First-principles data

hybrid DFT (HSE06) predicts that Sn2AlNbO6 (Pmm2, orthorhombic) has a theoretical density of 5.864 g/cm³, an average distance from each atom to its closest neighbor of 1.920 Å, a cell parameter a of 3.758 Å, a unit-cell parameter b of 7.606 Å, a lattice parameter c of 4.491 Å and a ⟨d⟩ from the Sn site to its 11 NNs of 2.767 Å.
PET-MAD-S 1.6 (machine-learned potential) gives Ag2CuAl (P4mm, tetragonal) (remark: doubtful: it relaxed to a cell whose proportions differ from the given one's by over 8%; without LO-TO splitting) a highest Γ-point phonon frequency of 266 cm-1.
DFT (PBEsol) predicts that KAgPbF6 (P312, trigonal) has a G_Hill of 7.54 GPa, a VRH-averaged elastic modulus E of 20.25 GPa, an elastic stiffness constant C11 of 42.87 GPa, an elastic stiffness constant C12 of 29.99 GPa and an elastic stiffness constant C13 of 15.39 GPa.
DFT (PBEsol) gives CsSrBiBr6 (P312, trigonal) (ε_biax = +1.6% in the (11-20) plane) an E(ε) − E(0) of 0.609 meV atom⁻¹ and a mean in-plane normal stress in the tension-positive convention of 0.138 GPa.
DD-RSH-CAM predicts that macedonite (lead titanate) (uniaxial ε_[110] = +1.5%, ε⊥ = 0) has a calculated electronic band gap of 3.61 eV.
r2SCAN-L predicts that Cd2MgSeTe2 (Imm2) has a hole eff. mass (directional harmonic avg.) of 0.321 mₑ.
MACE-MPA-0 (machine-learned potential) predicts that FeRhPt4 (Amm2, orthorhombic) has a formation enthalpy of -0.08 eV atom⁻¹.
DFT (r2SCAN) predicts that Ga2SbP (I-42d, tetragonal) has a lowest zone-centre optic mode frequency (negative when imaginary) of 74.99 cm-1.
DFT-LDA gives LiAgGa2Te4 (I-4, tetragonal) a hole eff. mass (directional harmonic avg.) of 0.254 mₑ and a formation energy referenced to the I-42d phases of LiGaTe2 and AgGaTe2 of -0.937 meV atom⁻¹.
PET-OMAD-S (machine-learned potential) predicts that BaCu2S2 (I41/amd, tetragonal) (ε_biax = -2% in the (001) plane) has an E(ε) − E(0) of 4.286 meV atom⁻¹ and a mean in-plane normal stress in the tension-positive convention of -1.512 GPa.
r2SCAN+SOC gives Zr2V2C3Si (Imm2, orthorhombic) a DOS near EF (about ±0.2 eV) of 0.433 states/eV per atom.
DFT (PBEsol) predicts that CsSr2O6I (R-3, rhombohedral) (remark: without LO-TO splitting) has a highest Γ-point phonon frequency of 697 cm-1.
SevenNet-0 (machine-learned potential) gives Ag2In (Cmcm, orthorhombic) (under biaxial strain of +1.5% in the (001) plane, other dimensions fixed) a lowest zone-centre optic mode frequency (negative when imaginary) of 43.17 cm-1.
PET-MAD-S 1.6 (machine-learned potential) predicts that Zr3N2 (R-3m, rhombohedral) (at p = 4.5 GPa) has a lowest zone-centre optic mode frequency (negative when imaginary) of 83.86 cm-1.
DFT (r2SCAN) gives BaRa3Pd2O6 (C2, monoclinic) a cell volume per atom of 18.5 Å^3/atom.
DFT (r2SCAN) predicts that Al6As5Sb (P3m1, trigonal) (in the Ga6As5Sb lattice) has an average distance from each atom to its closest neighbor of 2.474 Å and a ⟨d⟩ from the Al site to its 4 NNs of 2.490 Å.
MS1 predicts that BaGaAlTe4 (P4/nbm, tetragonal) has a cell volume per atom of 36.4 Å^3/atom.
DFT (PBEsol) predicts that Ge5Si3 (Amm2, orthorhombic) (remark: without LO-TO splitting) has a highest Γ-point phonon frequency of 457 cm-1.
r2SCAN+rVV10 predicts that Sn3WS6Se2 (P3m1, trigonal) has a cell volume per atom of 22.7 Å^3/atom.
HSE06+D3(BJ) gives AgAlCOCl4 (P-1, triclinic) a calculated electronic band gap of 5.75 eV.
hybrid DFT (HSE06) predicts that NaSr2Nb3O10 (P4/mmm, tetragonal) has a calculated smallest valence-to-conduction band gap at the same k-point of 3.359 eV.
DFT (PBEsol) predicts that BaTiN2 (P4/nmm) has a formation enthalpy of -1.44 eV atom⁻¹.
DFT (r2SCAN) predicts that TaRh2Al (I4/mmm, tetragonal) has a DOS near EF (about ±0.2 eV) of 0.404 states/eV per atom, a mean Fermi velocity ⟨vF⟩ of 3.731 10⁵ m/s, a direction-averaged Drude plasma frequency of 3.492 eV, a bare in-plane plasma frequency ωp,ab of 2.826 eV, an intraband plasma frequency ωp (E ∥ c) of 4.540 eV and a directionally averaged resistivity–mean free path product of 22.98 10⁻¹⁶ Ω m².
r2SCAN+D3(BJ)-ATM predicts that Bi2O2Te (I4/mmm) has a cell volume per atom of 20.1 Å^3/atom.